Calculated properties

compound	symmetry	method	K$_0$ [GPa]
rhombohedral Hf$_2$NbCN	R3m	PET-MAD-S 1.6 (machine-learned potential)	194